Calculated properties

| Formula | Space group | Case | Method | Remark | Highest optical phonon frequency at Γ [cm-1] |
|---|---|---|---|---|---|
| molybdenum iron aluminum nitride (MoFe₂AlN) | P4/mmm, no. 123 | - | DFT (r2SCAN) | without LO-TO splitting | 634 |
| ordered V₅In₀.₅Ga₀.₅ | C2/m, no. 12 | under biaxial strain of +2% in the (100) plane, other dimensions fixed | DFT (r2SCAN) | without LO-TO splitting | 321 |
| Y₂CaGeO₆ | R3̄, no. 148 | - | hybrid DFT (HSE06) | without LO-TO splitting | 689 |
| Ba₃OS₂ | P3̄m1, no. 164 | - | hybrid DFT (HSE06) | without LO-TO splitting | 302 |
| caesium auride oxide | Pm3̄m, no. 221 | - | DFT (PBEsol) | without LO-TO splitting | 99 |
| Hg₅PbS₂Te₄ | P3m1, no. 156 | - | N12 | without LO-TO splitting | 239 |
| potassium lithium sulfide (KLiS) | P6̄m2, no. 187 | - | DFT (PBEsol) | without LO-TO splitting | 410 |
| intermetallic Sc₃LiAl₂ | P4/mmm, no. 123 | - | DFT (PBEsol) | without LO-TO splitting | 342 |